{"compound": "monoclinic (P21/c) ZrO₂ with Sc on 6.25% of cation sites and Cl on 3.12% of anion sites", "system": "fully relaxed, single Zr₃₀Sc₂O₆₂Cl₂ SQS", "method": "r2SCAN+rVV10", "Cl effective coordination number": 3.4, "mean bond distance of Cl to its bonded neighbours [angstrom]": 2.545}
{"compound": "the aqueous oxidation of the In-As bond of In(OH)2(H2O)-AsH2 (a cluster model of InAs) by H2O2 with H3O⁺", "system": "3 further explicit waters, etchant at 1 mol/L, its parts already together, multistep oxidation", "method": "ωB97M-V/SMD//B3LYP-D4", "remark": "this method missed its lab check; probably too high, as this functional overestimates saddles with a long O-O bond; includes the metal's uptake of water; the metal may hold too few waters", "first transition-state Gibbs energy relative to separated reactants for As–O formation and O–O dissociation at 25 °C [kJ mol⁻¹]": 48.6}